Calculated properties

| crystal | system | functional | remark | In effective coordination number | max. In displacement from ideal site [angstrom] | max. O displacement from ideal site [angstrom] | mean distance between lithium and its coordinating neighbours [angstrom] | shortest Li bond length [angstrom] | Li effective coordination number |
|---|---|---|---|---|---|---|---|---|---|
| rutile TiO2 supercell (16 formula units) containing 1 interstitial Li plus 1 In substituting for Ti | lowest-energy configuration found, zero stress, space group P1 | r²SCAN+rVV10 | not checked against measurements; the rutile cell can't hold a distortion that may lower it | 6 | 0.09 | 0.27 | 1.938 | 1.819 | 5 |